DFT results

r2SCAN+rVV10 run on tetragonal SrCaSb [#129] (remark: the magnetic order is undecided) finished: magnetic moment = 0.33 μB/atom
DFT-PBE run on MgMnO2(OH)2 [C2/c] finished: magnetic moment = 0.00 μB/atom
r2SCAN+rVV10 run on monoclinic Y₂BiO₃Br₃ [#11] finished: magnetic moment = 0.00 μB/atom
DFT-PBEsol run on hexagonal LiNi₂CuB₂ [#180] finished: magnetic moment = 0.00 μB/atom